gas-phase reaction MoH2(EtCp)2 → MoH(EtCp)2 + H / RPBE//PBE0-D3(BJ) (remark: not checked against measurements) / reaction enthalpy ΔrH at T = 298 K 258.1 kJ mol⁻¹
gas-phase reaction SiH3(iPr) → SiH4 + propene / PBE0-D3(BJ) (remark: not checked against measurements) / reaction enthalpy ΔHr at T = 298 K 120.4 kJ mol⁻¹ / reaction entropy at 298 K and 1 bar 143 J/(mol K)
the gas-phase reaction Al(CH3)Br2 → Al(CH3)Br + Br / ωB97M(2)//PBE0-D3(BJ) (remark: not checked against measurements) / reaction enthalpy ΔrH at T = 298 K 426.5 kJ mol⁻¹
gas-phase reaction CH2C(NH2)NH2 → CH2CNH2 + NH2 / r2SCAN-D4//PBE0-D3(BJ) (remark: not checked against measurements) / reaction enthalpy ΔrH at T = 298 K 400.9 kJ mol⁻¹
the gas-phase ligand exchange BCl3 + SiH3N(CH3)2 → BCl2N(CH3)2 + SiH3Cl / ωB97M-V//ωB97X-D3(BJ) (remark: not checked against measurements) / enthalpy change of the reaction at 298 K -107.6 kJ mol⁻¹ / Gibbs free energy of the products relative to the reactants at 100 °C and 1 bar -103.1 kJ mol⁻¹ / Gibbs free energy of the products relative to the reactants at 200 °C and 1 bar -101.8 kJ mol⁻¹ / Gibbs free energy of the products relative to the reactants at 300 °C and 1 bar -100.4 kJ mol⁻¹ / Gibbs free energy of the products relative to the reactants at 400 °C and 1 bar -99.0 kJ mol⁻¹
gas-phase reaction Al(CH3)3 → Al(CH3)2 + CH3 / CCSD(T)//PBE0-D3(BJ) (remark: not checked against measurements) / reaction enthalpy ΔrH at T = 298 K 344.6 kJ mol⁻¹
the gas-phase reaction Al(Me-amd)I2 → Al(CH3)I2 + CH3NCNCH3, Me-amd: N,N'-dimethylacetamidinate / rev-vdW-DF2//PBE0-D3(BJ) (remark: not checked against measurements) / reaction enthalpy ΔrH at T = 298 K 258.9 kJ mol⁻¹
gas-phase reaction Ti(nBu)Cl3 → TiHCl3 + C4H8, C4H8: 1-butene / PBE0-D3(BJ) (remark: not checked against measurements) / reaction enthalpy ΔHr at T = 298 K 153.9 kJ mol⁻¹ / reaction entropy at 298 K and 1 bar 163 J/(mol K)